## B-Ta2O5, neutral O interstitial, Ta-rich environment, 28 atoms per supercell
r²SCAN results
energy of formation: 6.20 eV

## SnSi4C5 (P3m1), neutral C interstitial, 30-atom supercell, referenced to the pure elements
SCAN results
remark: doubtful: it includes the strain energy of another functional's geometry
energy of formation: 5.07 eV

## LiGaMo2O8 (P-1), neutral missing O atom (site 4 of 8), 24-atom supercell, referenced to the pure elements
PBEsol results
energy of formation: 4.42 eV

## Zn3SeTe2 (P3m1), neutral O interstitial, 36-atom cell, from the pure elements
PBE results
remark: doubtful: it includes the strain energy of another functional's geometry
energy of formation: 0.24 eV

## InGa2Al3N6 (Cm), neutral missing Ga atom (site 2 of 2), 36-atom supercell, referenced to the pure elements
PBE results
energy of formation: 6.74 eV

## PdPtTe2 (R3m), neutral antisite Pt on the Te sublattice (next to 3 Pd), 28-atom supercell, referenced to the pure elements
MACE-MPA-0 (machine-learned potential) results
remark: doubtful: it includes the strain energy of another functional's geometry
energy of formation: 1.37 eV

## MgZnO2 (Cmmm), neutral missing O atom (site 2 of 2), 32-atom supercell, referenced to the pure elements
SevenNet-l3i5 (machine-learned potential) results
energy of formation: 5.11 eV

## KMgP (P4/nmm), neutral missing Mg atom, 24-atom supercell, referenced to the pure elements
PBEsol results
energy of formation: 3.56 eV

## MnP2GeSe6, neutral missing Se atom in a sheet, 30-atom supercell, referenced to the pure elements
PBEsol results
energy of formation: 0.63 eV

## CuAu-ordered InAlAs2 (P-4m2), neutral Al vacancy, under -2.4% of biaxial strain in the (001) plane, 32-atom cell, from the pure elements
LDA results
remark: doubtful: it includes the strain energy of another functional's geometry
energy of formation: 3.84 eV

## SnSi5 (I-4m2), neutral F interstitial defect, Si-rich environment, 30 atoms per supercell
PW91 results
remark: doubtful: it includes the strain energy of another functional's geometry
energy of formation: -1.84 eV

## Pt7PdGeSi7 (Pm), neutral missing Si atom (site 4 of 5), 32-atom supercell, referenced to the pure elements
r²SCAN results
energy of formation: 0.74 eV